DFT results

Crystal; Space group; Case; Method; Remark; Result; observed
the gas-phase dissociative ionization e⁻ + GaCl2(NEt2) → GaCl(NEt2) + Cl⁺ + 2 e⁻; -; -; ωB97M-V//ωB97X-D3(BJ); not checked against measurements; thermochemical threshold E_th(0 K) 17.34 eV; -
amorphous Ga-Zn-O with Ga:Zn = 5:1; -; "Ga atom (neighbours O at 1.83, 1.87, 1.90 and 1.91 Å; nearest metal Ga at 2.91 Å; 1.85 Å from the defect) at an O vacancy (charge +1; the missing O was bonded to 3 Ga; nearest metals Ga at 1.7 Å, Ga at 1.9 Å, Ga at 2.1 Å, Ga at 2.8 Å and Zn at 3.1 Å)"; HSE06 on r2SCAN geometries; "not checked against measurements; a learned potential made the glass; this method's Ga and In couplings were 30 to 70% too small in two measured radicals; the isotropic part lacks core polarization; this form is never the stable one in HSE06"; "isotropic component of the ⁶⁹Ga hyperfine coupling tensor 208 MHz; ⁶⁹Ga principal hyperfine coupling (smallest in magnitude) 186 MHz; principal ⁶⁹Ga hyperfine coupling constant of intermediate magnitude 189 MHz; largest-magnitude principal value of the ⁶⁹Ga hyperfine tensor 248 MHz"; -
TiN; Fm-3m; H migration by the interstitial mechanism, no tunneling; PBEsol + harmonic transition-state theory on rescaled r2SCAN geometries and vibrations; not checked against measurements; "log₁₀[D(100 °C)/(m² s⁻¹)] -10.7; log₁₀[D(400 °C)/(m² s⁻¹)] -8.7; log₁₀[D(800 °C)/(m² s⁻¹)] -7.9; apparent activation energy of the diffusion coefficient at 400 °C 0.31 eV; log₁₀[D₀/(m² s⁻¹)] at 400 °C -6.4"; -
atomic S adsorbed on α-quartz SiO2(0001) with 9.7 geminal silanols per nm²; -; surface coverage 0.70 /nm²; ωB97M-V//r2SCAN+rVV10; "the same calculation in r2SCAN+rVV10 missed its lab check; at best metastable, as a reacted form is lower in r2SCAN+rVV10"; adsorption energy (negative if bound) -0.45 eV; -
elemental lead; Fm-3m; (111) slab, without surface reconstruction; r2SCAN+rVV10 on rescaled PBEsol geometries; not checked against measurements; specific surface energy 0.47 J/m^2; Pb (Fm-3m): mean surface energy = 0.61 J/m²
Ru(0001)-(2×2) with 0.25 ML of O in hcp sites; -; reacted MeSO3H (split into CH3O3S (on Ru) and H (on O)), at a coverage of 0.99/nm²; r2SCAN on r2SCAN+rVV10 geometries; other products may be lower; surface work function in the presence of the adsorbate 3.98 eV; -
otherwise H-covered Si0.5Ge0.5(001)-2×1; -; reaction SiH2Cl2(g) → SiH2Cl* + Cl* (dissociative adsorption) at the two atoms of one dimer (bare Si and bare Si), 2.46 nm² cell; RPBE//r2SCAN+rVV10; "not checked against measurements; one random arrangement of the alloy"; "energy of adsorption before reaction, with negative values for bound states 0.25 eV; reaction energy ΔE, separated reactants → product -1.60 eV"; -
amorphous In-Zn-O with In:Zn = 1:1; -; "H atom (neighbours Zn at 1.65 Å (which has 3 O), In at 1.94 Å (5 O); nearest O at 2.43 and 2.53 Å) at interstitial H (charge -1; as H on metal; nearest metals Zn at 1.6 Å, In at 1.9 Å, Zn at 2.4 Å, Zn at 2.7 Å and In at 2.8 Å)"; HSE06 on r2SCAN geometries; "such values missed their lab check, which had only other elements; a learned potential made the glass; usually not the lowest form at this charge"; "²H C_Q 0.050 MHz; asymmetry parameter η of the electric field gradient tensor 0.54"; -
Ir(acac) adsorbed on Ir(111); -; acac: acetylacetonate; rev-vdW-DF2; -; "shortest adsorbate-surface Ir-Ir bond length 2.42 Å; shortest adsorbate-to-substrate C–Ir bond distance 2.15 Å; shortest adsorbate-to-substrate O–Ir bond distance 2.12 Å; Ir-C bond length of the adsorbed species 2.10 Å; d_max(C-C) within the adsorbate 1.54 Å; Ir-O bond length of the adsorbed species 1.98 Å"; -
fcc/B20 interface with Rh(111) ∥ CoSi(001); -; stack order bottom → top, 15:5 coincidence-lattice match, strained by at most 1.6%, twist angle 3° between consecutive crystals' close-packed rows; PBEsol + Landauer transport; "the same calculation in r2SCAN missed its lab check on sharp joins of pure metals; an idealized interface; sensitive to the cell, as the crystal has few channels; its magnetic state is unsure"; "resistance–area product (RA) 17.2 fΩ m²; mean electron reflectance for upward incidence from the lower Rh 98.1 %; mean reflection probability, electrons incident from upper CoSi 42.5 %; Landauer conductance per unit cross-sectional area 0.04099 ×10¹⁵ S/m²"; -
a-InGaZnO4 at a low density of 5.53 g/cm³; -; O atom (bonded to 1 In, 2 Ga and 1 Zn at 1.89 to 2.21 Å), melt-quench model no. 1, without defects; LAK on r2SCAN geometries; "such values missed their lab check; a learned potential made the glass"; ¹⁷O QCC (C_Q) 2.01 MHz; -
hexagonal La2O3; P-3m1; interstitial Pd; G0W0@r2SCAN + r2SCAN relaxation energies; "a lower state may be missing; less sure for a partly filled d or f shell; r2SCAN misplaces the host's 4f levels; a charge may not be stable; the host's gap may be too narrow; not converged with the cell's size; not checked against measurements"; E(2+/3+) - E_VBM 0.95 eV; -
polar orthorhombic (Pca21) HfO2 with Gd on 6.25% of the cation sites, Si on 3.12% of the cation sites and compensating vacancies on 1.56% of the O sites; -; stress-free, one quasi-random Hf29Gd2SiO63 cell; DFT-PBEsol; not checked against measurements; "Hill average of the bulk modulus, K_H 200 GPa; polycrystalline shear modulus in the Hill approximation 93 GPa"; -
Al2O3(0001) (α phase, clean surface); -; "C atom (bonded to 3 H and C; one of 4 alike) of intact adsorbed Si(OEt)4, at a coverage of 0.73/nm²"; PBEsol ΔSCF on r2SCAN+rVV10 geometries; not checked against measurements; core-level C 1s binding-energy shift (relative to C bonded to 3 H and C in gaseous Si(OEt)4) 0.64 eV; -
CH3CH(CH)OH* → CH3CH(C)OH* + H* on Co(0001); -; -; harmonic transition-state theory on r2SCAN+rVV10//rev-vdW-DF2; the same calculation in rev-vdW-DF2 missed its lab check on barriers; "log10 k_f(200 °C) in s⁻¹ 9.3; log10 k_f(300 °C) in s⁻¹ 10.0; log10 k_f(400 °C) in s⁻¹ 10.6; log10 k_b (s⁻¹ per site, unit coverages) at 300 °C 7.8"; -
bare tantalum(110); -; reaction aniline → C6H6N* + H* (by C-H scission), cell footprint 1.23 nm²; RPBE//r2SCAN+rVV10; not checked against measurements; E(adsorbed products) − E(separated reactants), with the surface annealed -2.00 eV; -
Ta(CH3OH)(CH3O)3N adsorbed on N-terminated ε-TaN(10-11); -; -; rev-vdW-DF2; -; "shortest adsorbate-to-substrate Ta–N bond distance 2.09 Å; shortest adsorbate-surface Ta-Ta bond length 2.94 Å; shortest adsorbate-to-substrate O–Ta bond distance 2.07 Å; shortest adsorbate-to-substrate N–Ta bond distance 2.02 Å; d_max(Ta-O) within the adsorbate 2.21 Å; d_max(C-O) within the adsorbate 1.45 Å"; -
CH3OH* → CH3O* + H* on Mo(110) precovered with 10.7 F/nm²; -; 1.12 nm² of surface per periodic cell; harmonic transition-state theory on RPBE//rev-vdW-DF2; "the layer has a lower arrangement that the search missed; the barrier may be too high, as the path starts above the reactants' lowest state; counts from the reactant's rearranged layer; the top may be too high, as its layer is in a higher form than the reactant's"; log10 k_b (s⁻¹ per site, unit coverages) at 300 °C -5.5; -
gaseous Ta(C2H5)Cl4; -; -; ωB97X-D3(BJ); -; electric dipole moment 1.88 D; -
Zn-O bond cleavage in Zn(OH)(H2O)2-OSn(OH)3 (a cluster model for In, Ga, Zn or Sn oxides such as IGZO or ITO) by aqueous HCl; -; pathway with the new ligand coordinating to the metal first, 3 additional explicit waters, preformed etchant complex at 1 mol/L; LC-ωPBE-D3(BJ)/SMD//B3LYP-D4; "this method missed its lab check; the metal has fewer neighbors than in many solids, so may react far more easily than its film; the metal may hold too few waters; ωB97M-V's barriers on metals are below measured ones; forms with a further bridge, which can be much lower, were left out"; "activation free energy at 25 °C (largest rise from the reactants or any earlier minimum) 24.7 kJ/mol; log10 of the Eyring rate constant per bond (s⁻¹) at 25 °C and 1 M preassociated etchant 8.5"; -
Si(100)-(2×1):H (one H on each dimer atom) with 3.4 H per nm² replaced by Cl; -; reaction H(surface) + 1/2 Cl2(g) → Cl(surface) + 1/2 H2(g), simulation cell with a 1.18 nm² cross-section parallel to the surface; HSE06//r2SCAN+rVV10; r2SCAN+rVV10 missed its lab check on metals; mean energy change of the reaction on going from zero to this coverage -1.62 eV; -
dissociation of adsorbed Al(C2H5)F into Al(C2H5)* and F* on Al-terminated Al3Ta(110); -; -; r2SCAN+rVV10//rev-vdW-DF2; "the same calculation in rev-vdW-DF2 missed its lab check; the top lies below the separated reactants or products"; transition-state energy relative to the adsorbed reactant 0.67 eV; -
gas-phase reaction SiCl4 + HN(CH3)2 → SiCl3N(CH3)2 + HCl; -; -; ωB97M-V//ωB97X-D3(BJ); this method missed its lab check on activation energies; enthalpy barrier at 298 K with respect to the free reactants on the singlet potential energy surface 30.5 kJ/mol; -
aqueous cleavage of the Ge-Ge bond of Ge(OGeH3)3-GeH3 (a cluster model of germanium under its native oxide) by OH⁻; -; 1 M etchant, 3 more waters treated explicitly, associative channel; ωB97M-V/SMD//B3LYP-D4; this method missed its lab check; Gibbs free energy of the product complex relative to the separated reactants at 25 °C -1.7 kJ/mol; -